First-principles data

Calculations on initially bare tetragonal SrTiO3(001), SrO-ended, after adsorbing 7.4 HCl per nm² (1.21 nm² cell) with r2SCAN+rVV10 (remark: a rebuilt layer, which a real surface needn't reach; from a provisional projection) yield a mean Cl-Sr ICOHP (added Cl bonded to 2 Sr, with at least one of those over 0.6 Å above it) of -1.11 eV and a mean Cl-Sr bond order ICOBI (added Cl bonded to 2 Sr, with at least one of those over 0.6 Å above it) of 0.16.